Computed values

Q: What does r2SCAN+rVV10 give for EtSH adsorbed on α-cristobalite SiO2(101) with 4.9 Si-H per nm² (coverage 0.61 per nm², intact)?
A: The shortest nonbonded distance from adsorbate H to surface Si is 3.02 Å.